Computed values

formula	system	theory	remark	ionisation energy of occupied level 9, counted from the highest, degenerate levels grouped [eV]	ionisation energy of occupied level 10, counted from the highest, degenerate levels grouped [eV]
gaseous AsH2Et	name: ethylarsine	G0W0@ωB97X-D3(BJ)//ωB97X-D3(BJ)	not checked against measurements	21.1	24.5